Computed values

Fe1 Ni1 Pd1 (Amm2) / SevenNet-l3i5 (machine-learned potential) / formation energy: -0.07 eV per atom